Simulation summary

| Formula | Space group | Case | Method | Remark | Result |
|---|---|---|---|---|---|
| Sc₆TeO₁₂ | R-3 | H at an interstitial site (Hᵢ) | r2SCAN with HSE06 band edges | - | (-/+) CTL above the VBM 3.83 eV; (-/+) CTL below the CBM 1.58 eV |
| Rb₃Ac₂BiS₆ | C2/m | Zr dopant on an Ac site (ZrAc) | HSE06 | - | (0/+) CTL above the VBM 2.95 eV; donor ionization energy (0/+) 0.80 eV; acceptor ionization energy (-/0) 3.01 eV; (-/0) CTL below the CBM 0.75 eV; (2-/-) CTL above the VBM 3.05 eV; (2-/-) CTL below the CBM 0.71 eV |
| CaAs2O6 | P-31m | F on O's site | HSE06 | further charges may be stable | (-/+) CTL above the VBM 4.54 eV; (-/+) CTL below the CBM 1.17 eV |
| α-gallium(III) nitride | - | Sn-Sn pair (SnGa–SnGa) | r²SCAN | at or just beyond a band edge in HSE06 | (0/+) CTL above the VBM 2.58 eV |
| PdSe | P42/mbc | interstitial Se | r2SCAN with HSE06 band edges | further charges may be stable | (0/+) CTL above the VBM 0.90 eV; donor ionization energy (0/+) 0.01 eV |
| V₂O₃(SeO₄)₂ | C2/c | O vacancy (Vac_{O}), on the 8f position with (x, y, z) = (0.15, 0.12, 0.91) | r2SCAN with HSE06 band edges | further charges may be stable | (0/2+) CTL above the VBM 2.00 eV; (0/2+) CTL below the CBM 1.74 eV |
| sapphire (aluminium oxide) | - | C dopant on an Al site (CAl) | HSE06 | - | acceptor ionization energy (-/0) 5.03 eV; (-/0) CTL below the CBM 3.08 eV |
| CaGeO₃ (calcium metagermanate) | I4₁/a | O vacancy (VO), on the 16f position with (x, y, z) = (0.07, 0.33, 0.03) | DD-RSH-CAM | further charges may be stable | (0/2+) CTL above the VBM 4.27 eV; (0/2+) CTL below the CBM 2.13 eV |
| MgCdSe₂ | P-4m2 | Li dopant on a Mg site (LiMg) | r2SCAN+rVV10 with HSE06 band edges | further charges may be stable | acceptor ionization energy (-/0) 0.62 eV; (-/0) CTL below the CBM 1.87 eV |
| La₃AgSiS₇ | P6₃ | H at an interstitial site (Hᵢ) | HSE06 | - | (-/+) CTL above the VBM 1.65 eV; (-/+) CTL below the CBM 1.15 eV |
| Ba4RhSbO8 | Cmmm | O vacancy, site 4j at 0 0.35 0.5 | DD-RSH-CAM | further charges may be stable | (+/2+) CTL above the VBM 0.69 eV; (+/2+) CTL below the CBM 2.68 eV; (0/+) CTL above the VBM 1.01 eV; donor ionization energy (0/+) 2.37 eV |
| Ca₂ZnO₃ | Cmc2₁ | La dopant on a Ca site (LaCa) | HSE06 | - | (0/+) CTL above the VBM 4.00 eV; donor ionization energy (0/+) 0.07 eV |
| IrPTe | Pbca | P vacancy (VP) | r2SCAN with HSE06 band edges | further charges may be stable | (0/+) CTL above the VBM 0.96 eV; donor ionization energy (0/+) 0.57 eV |
| eulytine-type BGO | - | Ge self-interstitial (Geᵢ) | DD-RSH-CAM | - | (2+/4+) CTL above the VBM 3.14 eV; (2+/4+) CTL below the CBM 2.95 eV; (0/2+) CTL above the VBM 3.58 eV; (0/2+) CTL below the CBM 2.51 eV; (2-/0) CTL above the VBM 4.76 eV; (2-/0) CTL below the CBM 1.33 eV |
| Ga4SiO8 | C2/m | Ga vacancy, site 4i at 0.46 0 0.28 | HSE06 | - | (3-/2-) CTL above the VBM 2.34 eV; (3-/2-) CTL below the CBM 2.26 eV |
| 3R-tungsten diselenide | - | Se vacancy (VSe), 3a position with (x, y, z) = (0, 0, 0.25) | DD-RSH-CAM | - | acceptor ionization energy (-/0) 1.14 eV; (-/0) CTL below the CBM 0.40 eV |
| Na₄CdU₃N₈ | R-3m | Cd on the U site (CdU) | HSE06 | - | (3-/2-) CTL above the VBM 0.64 eV; (3-/2-) CTL below the CBM 1.63 eV; (4-/3-) CTL above the VBM 0.99 eV; (4-/3-) CTL below the CBM 1.28 eV |
| molybdite (molybdic oxide) | - | F dopant on an O site (FO), 4c site (0.09, 0.25, 0.52) | DD-RSH-CAM | further charges may be stable | (0/+) CTL above the VBM 2.88 eV; donor ionization energy (0/+) 1.79 eV; acceptor ionization energy (-/0) 4.00 eV; (-/0) CTL below the CBM 0.67 eV |
| Mg₂OSe | Pmmn | Se self-interstitial (Seᵢ) | DD-RSH-CAM | further charges may be stable | (0/2+) CTL above the VBM 0.57 eV; (0/2+) CTL below the CBM 3.71 eV; (2-/0) CTL above the VBM 3.05 eV; (2-/0) CTL below the CBM 1.22 eV |
| sinoite (disilicon dinitride oxide) | - | H-vacancy pair (Hᵢ–V_{O}) | r²SCAN | the host may rearrange around v_O–H_i(-3); at or just beyond a band edge in HSE06 | (3-/2-) CTL above the VBM 6.20 eV |
| Cu₂InAlS₄ | I-42m | Sn dopant on an In site (SnIn) | DD-RSH-CAM | - | (0/+) CTL above the VBM 1.64 eV; donor ionization energy (0/+) 0.77 eV; acceptor ionization energy (-/0) 1.89 eV; (-/0) CTL below the CBM 0.52 eV |
| Bi2Ti2O7 | C2/m | O vacancy, site 8j at 0.23 0.33 0.74 | HSE06 | - | (0/2+) CTL above the VBM 3.06 eV; (0/2+) CTL below the CBM 0.80 eV; acceptor ionization energy (-/0) 3.36 eV; (-/0) CTL below the CBM 0.50 eV; (2-/-) CTL above the VBM 3.70 eV; (2-/-) CTL below the CBM 0.15 eV |
| BaSO4 | Pnma | interstitial O | DD-RSH-CAM | - | (+/2+) CTL above the VBM 1.63 eV; (+/2+) CTL below the CBM 9.03 eV; (0/+) CTL above the VBM 3.07 eV; donor ionization energy (0/+) 7.59 eV; acceptor ionization energy (-/0) 4.62 eV; (-/0) CTL below the CBM 6.04 eV |
| Ca6Bi2AsP | P21/c | Pr on Ca's site, site 4e at 0.25 0.69 0.05 | HSE06 | further charges may be stable; 4f levels left out | (0/+) CTL above the VBM 1.37 eV; donor ionization energy (0/+) 0.00 eV |